{"compound": "oxygen-vacancy–hydrogen complex near the interface of an amorphous La2O3 film on amorphous SiO2", "system": "within non-crystalline SiO2, 6.0 Å from interface no. 1", "method": "r2SCAN", "remark": "one site in one model; the passivant doesn't stay bonded at the defect; includes a wider rearrangement of the stack; its depth differs with its charge; not checked against measurements", "hydrogen binding energy with respect to interstitial H 3.5 Å into amorphous SiO2 (positive = bound), Fermi level at the valence-band maximum of amorphous La2O3 [eV]": 1.39}